{"compound": "otherwise H-passivated Ge(110) surface", "system": "reaction Ge2H6(g) → Ge2H5* + H* (dissociative adsorption) at two bonded surface atoms (bare Ge and bare Ge), slab model with a 1.36 nm² lateral cell", "method": "transition-state theory on rev-vdW-DF2//r2SCAN+rVV10", "remark": "r2SCAN+rVV10 missed its lab check on barriers", "log10 of the reaction rate per free site in s⁻¹ from the gas at 1 Torr and 300 °C": -2.5, "log10 of the reaction rate per free site in s⁻¹ from the gas at 1 Torr and 400 °C": -1.9, "log10 of the reaction rate per free site in s⁻¹ from the gas at 1 Torr and 500 °C": -1.4, "base-10 logarithm of the rate constant (s⁻¹) at 300 °C, with the adsorbed state as the initial state": 5.6, "base-10 logarithm of the rate constant (s⁻¹) at 400 °C, with the adsorbed state as the initial state": 6.6, "base-10 logarithm of the rate constant (s⁻¹) at 500 °C, with the adsorbed state as the initial state": 7.3}